First-principles data

formula; space group; functional; theoretical band gap [eV]
ScAl7O12; R3; DFT-HSE06; 7.4